Within r²SCAN, orthorhombic Zr₂RuSi₂ (space group Immm, #71) is found to have a DOS within ~0.2 eV of EF of 0.514 states/eV per atom, a ħω_p (directional average) of 3.434 eV and a ⟨ρλ⟩ (orientational average) of 17.14 10⁻¹⁶ Ω m².